First-principles data

At the r²SCAN level, PrNiHgH2 (P63/mmc, hexagonal) shows a density ρ of 9.31 g cm⁻³, an E_compound − E_competing phases of 50 meV atom⁻¹ and a density of states at the Fermi level of 0.51 per eV per atom.

At the VASP (RPBE) level, Pt3Sn/Ru(0001), 170 °C, 10000 Pa shows a minimum energy change for swapping with a second-layer atom of 1.06 eV, an activation barrier for the O + H reaction of 0.68 eV, an OH + H reaction barrier of 0.75 eV and a log10(time to clean [s]) of 1.18.

According to GGA-PBEsol, ZrSb2 (Pnma) has a net spin moment of 0.00 Bohr magnetons per atom.

According to GGA-PBE, the (110) face of CsCl-type MgPd has a surface energy per unit area of 1.06 J/m².

At the r²SCAN level, Hf2Tl2S (P-3m1, trigonal) shows a density ρ of 12.18 g cm⁻³, an E_coh per atom of 4.39 eV per atom and a density of states at the Fermi level of 0.481 per eV per atom.

At the GGA-PBEsol level, HfCoP (Pnma) shows a net spin moment of 0.00 Bohr magnetons per atom.

According to r²SCAN, the (110) face of LuYPt2 (Fm-3m, cubic) has a work function φ of 3.33 eV.

At the r²SCAN level, MnCu3Be4 (Im-3m, cubic) shows a net spin moment of 0.00 Bohr magnetons per atom.